Simulation summary

DFT-r2SCAN predicts that cleavage through a sheet of Cu on Ta sites in the (10-10) plane of tantalum nitride (P-6m2, #187) (WC-type structure, 2.95 Cu per nm² or 1 per 4 primitive cells of the plane, neutral cell, cut between atomic planes 1.70 Å apart, with N outermost on one side and Ta on the other, with Cu in the crystal before cleaving) (remark: r2SCAN probably overstates the clean faces' magnetism) has a Bader charge on Cu of 0.48 e, a d_min(Cu-N) of 2.323 Å and an expansion perpendicular to the sheet of 0.01 Å.